germanium-I, Ga_Ge-S_Ge complex, at the measured lattice, charge 0, spin 1/2, about C3v symmetry, nucleus: Ge with 4 Ge at 2.45 Å, 6.11 Å from the atom with the most spin, mean of 6 alike | DD-PBE0 on HSE06 geometries (remark: the cell is far too small for this state; sensitive to the k-mesh; the isotropic part lacks core polarization) | isotropic component of the germanium-73 hyperfine tensor -17.4 MHz | ⁷³Ge axial hyperfine parameter b (defined by A∥ = a + 2b) -0.38 MHz
zinc-blende SiGe (F-43m), Zn on Si's site, an ordered alloy, charge -1, spin 1/2, about Cs symmetry, nucleus: Ge with 3 Si at 2.38 to 2.39 Å and 1 Zn at 2.50 Å, with the most spin | HSE06 hybrid DFT (remark: probably depends on the cell's size; the isotropic part lacks core polarization) | isotropic component of the germanium-73 hyperfine tensor -39.0 MHz | ⁷³Ge axial hyperfine parameter b (defined by A∥ = a + 2b) -13.6 MHz
hexagonal germanium dioxide, point defect Mg_Ge, charge -1, spin 1/2, about C2 symmetry, nucleus: Ge with 4 O at 1.74 to 1.75 Å, 3.74 Å from the atom with the most spin, mean of 2 alike | DD-PBE0 on HSE06 geometries (remark: the isotropic part lacks core polarization) | isotropic component of the germanium-73 hyperfine tensor 0.50 MHz | ⁷³Ge axial hyperfine parameter b (defined by A∥ = a + 2b) -0.03 MHz